Computed values

Formula & Symmetry & System & Method & Remark & Result \\
\hline
hexacoordinate site on the (100) face of ScF$_3$ & - & reaction Sc* + 3 F* + 2 Sn(acac)2(g) → Sc vacancy + ScF(acac)2(g) + 2 SnF(acac)(g) at a top Sc atom (originally bonded to 6 F), 1.62 nm² cell & HSE06-D3(BJ)//r²SCAN+rVV10 & r2SCAN+rVV10 missed its lab check on which materials etch; includes a rearrangement of the surface; the vacancy's form may be peculiar to r2SCAN+rVV10 & energy change of the overall reaction per etched atom 3.38 eV \\
interstitial Mo atom in amorphous hydrogenated silicon carbonitride, a-SiCN:H, containing 39 at.% H & - & charge 0, mean over cells & DD-PBE0 on r²SCAN geometries & not checked against measurements; the glass is a bond-switching model; an electronic state is unsure; a saddle is unconfirmed; a lower path may be missing; charge or spin leaves the guest in some cells & migration barrier over 10 Å from the lowest-energy site 4.99 eV \\
amorphous In-Ga-Zn oxide (In:Ga:Zn = 1:1:2) & - & O atom (bonded to 1 In and 2 Ga; to 1 In, 2 Ga and 1 Zn without the defect; 3.00 Å from the defect) at interstitial H (charge +1; as a hydroxyl; nearest metals Zn at 2.3 Å, Zn at 2.6 Å, Zn at 2.6 Å, In at 2.7 Å and In at 2.8 Å) & r²SCAN & such values missed their lab check; a learned potential made the glass & electric quadrupole coupling constant C_Q of the O-17 nucleus 3.90 MHz; electric-field-gradient (EFG) asymmetry η 0.40 \\
monolayer HfS$_2$ on monolayer ZrS$_2$ in antiparallel AbC BaC stacking & - & sites lettered from the bottom, anions in capitals, strained to a common lattice & LDA & not checked against measurements & vacuum-aligned VBM (upper-side vacuum) -6.434 eV; E$_C$ − E$_{vac}$,top -5.641 eV \\
Si–Si bond rupture in aqueous medium with F⁻ as the etching species (silicon represented by the cluster Si(SiH$_3$)$_2$(OH)–SiH$_3$) & - & 3 further explicit waters, etchant at 1 mol/L, associative path & PBE0-D3(BJ)/SMD//B3LYP-D4 & this method missed its lab check & G(reactant complex) − G(separated reactants) at 25 °C 16.1 kJ/mol; activation free energy from the separated reactants to the first transition state (Si–F bond formation) at 25 °C 51.9 kJ/mol; free energy ΔG of the reaction intermediate referenced to infinitely separated reactants (adduct, 25 °C) 49.0 kJ/mol; ΔG(TS2) vs. separated reactants (Si-Si breaks, H transfer, 25 °C) 77.1 kJ/mol; ΔG(separated reactants → product complex) at 25 °C -31.5 kJ/mol \\
gas-phase reaction Mo(O)HBr2 → MoOBr + HBr & - & - & CCSD(T)//PBE0-D3(BJ) & not checked against measurements; the saddle lies below the separated products; a large T1 diagnostic; the products need a change of spin & enthalpy of activation, ΔH‡, at T = 298 K for one step 225.6 kJ/mol \\
electron-induced loss of a singly charged hydrogen cation from gas-phase GeHI$_2$ leaving neutral GeI$_2$ and 2 free electrons & - & - & CCSD(T)//ωB97X-D3(BJ) & not checked against measurements & reaction threshold energy from thermochemistry at 0 K 15.11 eV \\
Si–Si bond scission by HF$_2$⁻ in water for the silicon model cluster Si(SiH$_3$)$_2$(OH)–SiH$_3$ & - & 4 further explicit waters, etchant at 1 mol/L, an alternative to the lowest path found, associative path & PBE0-D3(BJ)/SMD//B3LYP-D4 & this method missed its lab check & ΔG‡ at 25 °C (maximum rise in G from the reactants or any prior minimum) 78.3 kJ/mol \\
normal Si-O bond near the interface of a-SiO$_2$ on a-InGaZnO$_4$ & - & 0.1 Å into the amorphous InGaZnO4 from interface 2, total charge 0, reaction: Si-O + HF → Si-F + H-O & r²SCAN + transition-state theory with a kT/h prefactor & one path at one site in one model; may include a change elsewhere in the stack; not checked against measurements & log₁₀ of the forward reaction rate (s⁻¹) including zero-point energy at 125 °C -5.4; log₁₀ of the forward reaction rate (s⁻¹) including zero-point energy at 400 °C 2.3; base-10 logarithm of the reverse rate constant (s⁻¹) including zero-point energy at 125 °C -1.9; base-10 logarithm of the reverse rate constant (s⁻¹) including zero-point energy at 400 °C 4.4 \\
pristine W(110) & - & reaction WCl5 → WCl4* + Cl* at a full inhibitor layer of (dimethylamino)trimethylsilane (bound by SiMe3(NMe2) → SiC5H14N* + ½ H2; 2.0 per nm²), 1.48 nm² cell, gas at 10 Pa & transition-state theory on rev-vdW-DF2//r²SCAN+rVV10 & not checked against measurements; from a constrained structure, not a true saddle; other bonds change too; the inhibitors move aside, over an unknown barrier; the product can fall back, so it assumes a further step that takes 1 s; with estimated vibrations & log10 of the net turnover frequency in s⁻¹ at 250 °C, neglecting competing reactions 0.5; log10 of the net turnover frequency in s⁻¹ at 400 °C, neglecting competing reactions 0.4; log10 of the net turnover frequency in s⁻¹ at 550 °C, neglecting competing reactions 0.3 \\
amorphous InGaZnO4 (cooled at 3 K/ps) & - & O atom (bonded to 1 In, 1 Ga and 1 Zn; 3.67 Å from the defect) at an O vacancy holding one H (charge -1; as H on metal; the missing O was bonded to 1 In, 1 Ga and 1 Zn; nearest metals In at 1.7 Å, Ga at 1.8 Å, Zn at 2.1 Å, Zn at 2.8 Å and Ga at 3.1 Å) & r²SCAN & such values missed their lab check; a learned potential made the glass; metals trap two of the electrons, and in HSE06 such forms are almost never as stable as charge +1 & electric quadrupole coupling constant C_Q of the O-17 nucleus 4.44 MHz; electric-field-gradient (EFG) asymmetry η 0.25 \\
hexagonal La$_2$O$_3$ & P$\bar{3}$m1, #164 & Y-for-La substitution, in its lowest form at each charge & HSE06 & the supercell may bias an open shell's anisotropy; it may have changed its form; not checked against measurements & ΔE$_{form}$ (-2% biaxial strain, (001) plane, q = +1, E$_F$ at VBM) -26 meV \\
borophosphosilicate glass with three B and two P to 14 Si (modelled as Si28B6P4O75) & - & one NO molecule, at one cell's bottleneck, in a ring of 5 Si, 1 B, 1 P and 7 O atoms, centred 1.95 Å from the nearest atom of the undisturbed glass, closest contact N to O 2.36 Å & PBE0-D3(BJ) on r²SCAN+rVV10 geometries & not checked against measurements; the glass is a bond-switching model; the search can miss sites where the gas takes an electron or reacts & E$_a$ for permeation (highest transition state on the easiest route through the glass vs. the free gas) 0.68 eV; diffusion energy barrier ΔE$_{diff}$ (top of the easiest pathway through the glass, with the lowest-energy site as zero) 0.92 eV \\
dimer-reconstructed Si(100)-(2×1) surface with each dimer atom capped by one H & - & etch step (*Si)2SiCl2 + Cl2(g) → (*Si)SiCl3 + *SiCl (Cl2 breaking the Si-Si back bond; once the site has reacted with 1 HCl), 1.18 nm² cell & HSE06-D3(BJ)//r²SCAN+rVV10 & not checked against measurements & binding energy of the reactant on the surface before reaction (negative if bound) -0.27 eV; energy change from the separated reactants to the product -2.06 eV; energy of reaction at the most stable site found, referenced to the separated reactants -2.45 eV \\
gas-phase dissociation Rh(C5Me5)(CO) → Rh(CO) + C5Me5 & - & - & r²SCAN-D4//ωB97X-D3(BJ) & not checked against measurements; a ground state's spin is unsure & energy required to break the bond at T = 0 K 2.99 eV \\
α-cristobalite SiO$_2$(101) with single silanols (one OH per surface Si) at 4.9 per nm² & - & reaction O-SiH2I* + H2O → O-SiH2(OH)* + HI (co-reactant's ligand exchange; following O-H* + SiH2I2 → O-SiH2I* + HI; the grafted Si is bonded to one O of the surface), 1.63 nm² cell & r²SCAN+rVV10 & the saddle covers only part of the step & zero-point energy correction to the activation energy from the adsorbed state 0.01 eV; zero-point energy correction to the transition-state energy relative to the separated reactants 0.13 eV \\
unsupported 6-cation-layer (001) slab cleaved from ferroelectric o-HfO$_2$ (Pca21) & - & polar axis c, in-plane lattice relaxed, with areas as cut, bare, faces named by its polarization as cut & r²SCAN+rVV10 & not checked against measurements; the film left that phase as it relaxed, and what it became depends on the search & ⟨M–O⟩ bond length of 2-coordinated O at the positive polar (P⁺) termination 1.99 Å; average Bader charge of 2-fold coordinated O on the positive polar surface -1.25 e; ⟨M–O⟩ bond length of 3-coordinated O at the positive polar (P⁺) termination 2.06 Å; average Bader charge of 3-fold coordinated O on the positive polar surface -1.30 e; ⟨M–O⟩ bond length of 4-coordinated O at the positive polar (P⁺) termination 2.21 Å; average Bader charge of 4-fold coordinated O on the positive polar surface -1.37 e \\
reaction CH$_3$C(C)C(C)CH$_2$* + O* → CH$_3$C(C)C(C)CH* + OH* on the Ru(10$\bar{1}$1) surface & - & - & RPBE//rev-vdW-DF2 & not checked against measurements & reaction energy relative to isolated adsorbed species, without coadsorbate interactions 0.72 eV \\
non-crystalline ZrO$_2$ & - & - & r²SCAN+rVV10 & a learned potential made the glass & mass density 5.51 g/cc \\
neutral loss of OH on electron ionization of gaseous TaO$_2$(OH) (products: TaO$_2$⁺ + OH + 2 e⁻) & - & - & r²SCAN-D4//ωB97X-D3(BJ) & not checked against measurements & reaction threshold energy from thermochemistry at 0 K 13.59 eV \\
a-In-Zn-O (cation ratio In:Zn = 1:2) & - & O atom (bonded to 1 In and 3 Zn at 1.95 to 2.22 Å), defect-free, quenched sample 1 & r²SCAN & such values missed their lab check; a learned potential made the glass & electric quadrupole coupling constant C_Q of the O-17 nucleus 2.10 MHz; electric-field-gradient (EFG) asymmetry η 0.26 \\
reaction H2* → 2 H* on Si-terminated hexagonal MoSi2(10-11) & - & - & r²SCAN+rVV10//rev-vdW-DF2 & the same calculation in rev-vdW-DF2 missed its lab check & activation energy from the adsorbed reactant 0.63 eV; E$_{TS}$ relative to the gas-phase reactant 0.58 eV \\
Sn-alloyed polar Pca2₁ Hf$_{0.5}$Zr$_{0.5}$O$_2$ with Sn on 6.25% of cation sites & - & stress-free, one quasi-random Hf15Zr15Sn2O64 cell & LDA & not checked against measurements & average ion-clamped dielectric constant ε$_∞$ 5.32 \\
alpha-AlF$_3$ (01$\bar{1}$2) slab with one surplus AlF$_3$ formula unit on the surface & - & reaction Al* + 3 F* + NMe3(g) → AlF3(NMe3)(g) at the added Al atom (originally bonded to 5 F), 1.92 nm² cell & r²SCAN+rVV10 & not checked against measurements & energy change of the overall reaction per etched atom 1.39 eV \\